DFT results

Formula & Symmetry & Functional & Computed offset of the absorption onset above the band gap [eV] & E_onset (direct absorption, α = 10/μm) [eV] & α at 589 nm (direct transitions only) [per μm] & Ideal solar cell efficiency η (thickness L = 0.5 μm, direct absorption) [%] \\
\hline
TlGdS2 & P63/mmc & r²SCAN+rVV10 shifted to the HSE06 gap & 1.02 & 3.52 & 0.00 & 2.5 \\
Pb4HgBr8 & C2/m & r²SCAN shifted to the HSE06 gap with spin–orbit coupling & 0.22 & 3.40 & 0.47 & 17.0 \\
barium ruthenium chloride (BaRuCl6) & C2/c & r²SCAN+rVV10 shifted to the HSE06 gap & 0.06 & 2.89 & 2.7 & 15.0 \\
O2SbTl & C2/c & r²SCAN+rVV10 shifted to the HSE06 gap & 1.50 & 3.69 & 0.00 & 1.3 \\
lead platinum oxide (PbPtO4) & C2/m & r²SCAN+rVV10 shifted to the HSE06 gap & 0.31 & 2.76 & 0.00 & 9.5 \\
ordered Sn0.25Ge0.5Si0.25 & I-42d & r²SCAN shifted to the HSE06 gap & 0.24 & 2.03 & 17 & 24.2 \\
lutetium titanium oxide (LuTiO3) & Cc & r²SCAN+U shifted to the HSE06 gap & 0.19 & 2.32 & 7.2 & 25.2 \\
OsSSb & P2_1/c & r²SCAN shifted to the HSE06 gap & 0.20 & 2.26 & 0.85 & 18.6 \\